| Formula | Space group | Case | Functional | Remark | Result |
|---|---|---|---|---|---|
| Ga vacancy near the interface of Al2O3 on GaN(0001) | - | 0.8 Å into GaN from interface 1, Ga-polarity (0001) face of GaN touching Al<sub>2</sub>O<sub>3</sub>, 3 bonds to N and 1 to O | r²SCAN | one site in one model; one charge is only metastable; the defect moves or rebonds away from this site; includes a wider rearrangement of the stack; not converged with the cell's size; the same calculation in HSE06 missed its lab check | transition level above valence band of GaN (+4/+3) -0.35 eV |
| GaN (gallium nitride) | - | point defect Vac<sub>Ga</sub>, μ<sub>tot</sub>(q = -1) = 2 μB, μ<sub>tot</sub>(q = -2) = 1 μB | DD-r2SCAN + one-dimensional multiphonon theory with HSE06 coupling | from an extrapolated curve; such values missed their lab check badly, and real capture can be far faster | direct multiphonon capture cross-section at 300 K (electron capture at charge -1) 7.4e-23 cm² |
| hydroxyl-covered MgO(111) bearing 13.1 bridge-bonded OH per nm² | - | C atom (in C5H5Mg; bonded to H, 2 C and Mg; one of 5 alike) of the adsorbed product of the step O-H* + MgCp2 → O-Mg(C5H5)* + CpH, adsorbed at an areal density of 1.09/nm² | r2SCAN+rVV10 | the product may have lower forms | bond length C-H 1.08 Å; shortest bond length C-C 1.41 Å; longest bond length C-C 1.42 Å; bond length C-Mg 2.43 Å; height above the adsorbate-free surface's top heavy atom 3.4 Å |
| fcc Cu(100) with one adsorbed O atom per cell | - | 102 Å² surface cell | r²SCAN | - | mean Cu-O bond length between added atoms and the substrate 1.97 Å |
| clean Si(001)-2×1, strained by −1.5% in its plane | - | reaction SiH4(g) → SiH3* + H* (dissociative adsorption) at the two atoms of one dimer (bare Si and bare Si), 2.29 nm² cell | HSE06-D3(BJ)//r2SCAN+rVV10 | r2SCAN+rVV10 missed its lab check on barriers | activation barrier (from the adsorbed state) 0.30 eV; transition-state energy (relative to the separated reactants) -0.21 eV; reverse barrier 2.09 eV |
| reaction in which H<sub>2</sub>O<sub>2</sub> in water oxidizes the indium–phosphorus bond of the InP model cluster In(OH)<sub>2</sub>(H<sub>2</sub>O)-PH<sub>2</sub> | - | 3 extra explicit H2O, [etchant] = 1 M, multistep oxidation pathway | r2SCAN-D4/SMD//B3LYP-D4 | this method missed its lab check; the metal has fewer neighbors than in many solids, so may react far more easily than its film; the metal may hold too few waters; ωB97M-V's barriers on metals are below measured ones | Gibbs energy barrier at 25 °C (largest rise from the reactants or any minimum reached first) 79.0 kJ/mol; log10 of the Eyring rate per bond in s⁻¹ (25 °C, 1 mol/L of etchant) -1.0 |
| a-In–Ga–Zn–O with cation ratio In:Ga:Zn = 5:1:3 | - | Zn atom (bonded to 4 O at 1.92 to 2.10 Å), quenched sample no. 2, free of defects | HSE06 on r2SCAN geometries | such values missed their lab check; a learned potential made the glass | quadrupole coupling C_Q of ⁶⁷Zn 25.3 MHz |
| EtCOOH adsorbed on bare α-MoO3(010) | - | coverage 0.77 per nm², intact | r2SCAN+rVV10 | - | net Bader charge on the adsorbate 0.03 e; vacuum level shift on adsorption -0.45 eV |
| amorphous In-Ga-O with In:Ga = 1:1 | - | O atom (bonded to 2 In and 2 Ga; 3.35 Å from the defect) at interstitial H (charge -1; as a hydroxyl; nearest metals Ga at 2.3 Å, In at 2.5 Å, In at 2.7 Å, In at 2.7 Å and In at 2.9 Å) | r²SCAN | not checked against measurements; a learned potential made the glass; metals trap two of the electrons, and in HSE06 such forms are almost never as stable as charge +1; without the cell's charged background, about 0.2 eV higher per unit of positive charge; with the core hole its sign may differ | initial-state O 1s binding-energy shift (relative to its element's mean in the defect-free film) 0.08 eV; initial-state O 1s binding-energy shift (relative to the same atom without the defect) -0.28 eV |
| Si<sub>0.5</sub>Ge<sub>0.5</sub>(100)-(2×1):H with one H per dimer atom | - | surface Si atom (bonded to Si and 2 Ge, and to O of the adsorbate; 0.1 Å below the adsorbate-free surface's top heavy atom) beside reacted HCOOH (turned into CH3O2 (with H from the slab, on Si)), adsorbed at an areal density of 0.82/nm² | r2SCAN ΔSCF on r2SCAN+rVV10 geometries | one random arrangement of the alloy; other products may be lower | core-level Si 2p3/2 binding energy (from the vacuum level of the adsorbate-free surface, calibrated to one measured line) 104.78 eV; core-level Si 2p3/2 binding-energy shift (relative to the substrate's own line) 0.83 eV; initial-state part of the Si 2p3/2 shift (relative to the substrate's own line) 0.48 eV; final-state (screening) part of the Si 2p3/2 shift (relative to the substrate's own line) 0.35 eV |
| cubic BaHg | Pm-3m | after r2SCAN structural relaxation | HSE06 | - | product ρλ of resistivity and mean free path (constant mean free path) 14.9 ×10⁻¹⁶ Ω m² |
| the gas-phase dissociative ionization e⁻ + ZrPhCl3 → ZrPhCl2⁺ (rearranged) + Cl + 2 e⁻ | - | - | ωB97M-V//ωB97X-D3(BJ) | not checked against measurements | thermochemical threshold energy at 0 K 11.77 eV |
| diamond (carbon) | - | B<sub>C</sub>–H<sub>i</sub> pair, energetically preferred configuration in each charge state | DD-r2SCAN | - | relaxation volume (charge 0) 4.3 Å³; slope of the formation energy with tensile biaxial strain in the (001) plane (charge 0, minimum over orientations) -238 meV/%; slope of the formation energy with tensile biaxial strain in the (001) plane (charge 0, maximum over orientations) -205 meV/%; slope of the formation energy with tensile strain under uniaxial stress along [110] (charge 0, minimum over orientations) -147 meV/%; slope of the formation energy with tensile strain under uniaxial stress along [110] (charge 0, maximum over orientations) -89 meV/% |
| hexagonal SiC (silicon carbide) | P6<sub>3</sub>mc | struck Si lattice atom, 4H, one of the inequivalent sites, 4 bonds to C, 192-atom cell, T = 0 K, recoil ~3° off [10-10], 17° off the vector to a bonded neighbor, impact parameter b = 0.5 Å for C lying 1.8 Å ahead, E<sub>PKA</sub> = 24.8 eV, single run | HSE06 on r2SCAN geometries | not checked against measurements | energy stored in the relaxed damage 6.32 eV |
| bare W(110) | - | reaction Hf(NMe2)4 → C8H23HfN4* + H* (by C-H scission; Hf(NMe2)4 = tetrakis(dimethylamido)hafnium) at a full inhibitor layer of trimethoxy(phenyl)silane (bound by SiPh(OMe)3 → SiC9H13O3* + ½ H2; 1.3 per nm²), 1.48 nm² cell, gas at 10 Pa | transition-state theory on r2SCAN+rVV10 | not checked against measurements; with estimated vibrations | Arrhenius activation energy of the reaction from the adsorbed state (250 °C) 0.60 eV; log10 of the prefactor of the reaction from the adsorbed state in s⁻¹ (250 °C) 8.5; log10 of the rate constant of the reaction from the adsorbed state in s⁻¹ (250 °C) 2.7; log10 of the reaction probability per collision (250 °C) -6.9 |
| amorphous InGaZnO4 | - | Ga atom (with a share of the trapped electrons; neighbours O at 1.90, 1.92 and 1.94 Å; nearest metal Zn at 2.59 Å; 3.98 Å from the defect) at an O vacancy holding one H (charge -1; as H on metal; the missing O was bonded to 1 In, 2 Ga and 1 Zn; nearest metals Ga at 1.8 Å, Ga at 2.1 Å, In at 2.3 Å, Zn at 2.4 Å and In at 3.7 Å) | LAK on r2SCAN geometries | such values missed their lab check; a learned potential made the glass; metals trap two of the electrons, and in HSE06 such forms are almost never as stable as charge +1 | quadrupole coupling C_Q of ⁷¹Ga 11.5 MHz; field-gradient asymmetry η 0.56 |